AgMg2Pt in Fm-3m / LDA / ΔE_f -0.6 eV/atom
Cl9CsPb2 in P63/mmc / r2SCAN+rVV10 / ΔE_f -1.1 eV/atom